First-principles data

crystal  space group  case  functional  remark  result
MgZnSn₂As₄  I4̄  Ni in an interstitial position  the study of a defect (r2SCAN+rVV10, against HSE06's band edges)  -  defect formation enthalpy at mid-gap E_F under the growth conditions most favourable to the defect 1.71 eV; energy to form the interstitial from its elemental reservoir at a mid-gap Fermi level 1.18 eV
(2 0 1) Mg₂Pd₅Sn surface  Pbam  -  the study of adsorption in HSE06+D4 (starting from r2SCAN's structures)  -  adsorption energy of carbon from HSE06 with the D4 dispersion correction 3.29 eV; HSE06-D4 adsorption energy of CH₃ 0.50 eV; difference in adsorption energies (C minus CH₃) at the HSE06-D4 level 2.78 eV
(0 1 0) NiGa₇Si₈O₂₈ surface  P1  -  r²SCAN  -  surface energy σ 1.25 J m-2
AgZn2BO4  I-42m  -  HSE  -  computed energy band gap 2.12 eV
BaLu₇W₈O₃₂  P1  -  r2SCAN+U  -  shear modulus of elasticity 66 GPa; Young's modulus E 174 GPa
(1 2 1) Ag₁₆Zn₈GeSi₇Se₃₂ surface  I4̄  -  r²SCAN  -  surface energy σ 0.40 J m-2
LaMn₄Si₂  Cmmm  -  r²SCAN  -  ΔE_f -0.41 eV atom⁻¹
GaCrO₃  R3̄  -  r²SCAN  -  maximum local magnetic moment 2.39 μ_B; magnetisation μ_0M 0.00 T; energy of the lowest non-ferromagnetic order relative to the ferromagnetic state -49 meV per magnetic atom
Cu2BeGeTe4  I-4  -  an optimally tuned hybrid (PBE-based)  -  tuned fraction of short-range exact exchange 29.7 %; spread of the WF selected for tuning 3.14 Å²
Ge5Si11  P1  interstitial O  r²SCAN  with the framework broken  O binding energy (one added atom) 2.96 eV
CuGa₃As₂Te₂  C2  -  r2SCAN+rVV10  -  bulk modulus B_0 64 GPa
(2 1 1) CuAl2-type Fe₂B surface  -  -  r²SCAN  -  surface energy σ 2.64 J m-2
Ta₈Al₁₆C₂₁  R3m  without spin polarization  r²SCAN  -  ΔE_f -0.23 eV atom⁻¹
Ag₂CdO₄  I4₁/amd  -  HSE  -  computed energy band gap 1.98 eV
LaIrAs  I4₁md  -  r²SCAN  -  total magnetic moment per atom 0.00 μ_B/atom
CrTiTaO₆  P4₂nm  u: Cr 3  r2SCAN+U with 3 eV on Cr  -  η_OER 0.54 V; free energy change from *OH to *O 1.77 eV; ΔG(*OH) 1.17 eV
CaAl₂O₄  P2₁/m  -  PBEsol, at the ground state's structure  -  estimated E_C − E_5d(Ce³⁺) 1.42 eV
Na₂LaGe₄  Immm  -  r²SCAN  -  average formation energy E_f for a vacancy set 0.28 eV
Ba₈LaCr₇F₄₀  P1  -  r2SCAN+U  -  bulk modulus B_0 48 GPa
ilmenite-type TlSbO3  R-3  -  r2SCAN+rVV10  -  density ρ 7.21 g/cm³; decomposition energy ΔE_d (compound minus competing phases) -82 meV atom⁻¹; energy of cohesion 4.17 eV atom⁻¹
CuAgAu2  P4/mmm  -  r²SCAN  -  shear modulus of elasticity 28 GPa; Young's modulus E 79 GPa
wurtz-kesterite Cu₂ZnGeS₄  -  -  r2SCAN+rVV10  -  V/N 18.3 Å³ per atom
MgZn₃O₄  Pm3̄m  -  r²SCAN  -  density ρ 6.14 g/cm³; decomposition energy ΔE_d (compound minus competing phases) 74 meV atom⁻¹; energy of cohesion 4.08 eV atom⁻¹
PdAsS  P213  -  HSE  -  computed energy band gap 0.00 eV